[ωB97X-D3(BJ)] gas-phase ligand exchange Co(Me-amd)2 + BH3 → CoH(Me-amd) + BH2N(C(CH3)(NCH3))(CH3), Me-amd: N,N'-dimethylacetamidinate: distance between the newly bonded Co and H atoms in the first product = 1.59 Å, Mayer bond index for the Co-H bond formed in the first product = 0.96, Hirshfeld stockholder charge on the first product's cobalt atom = 0.35 e, newly formed B–N bond distance in product 2 = 1.60 Å, Mayer bond order of the new B-N bond in the second product = 1.62, Hirshfeld charge at the B center of the second product = 0.03 e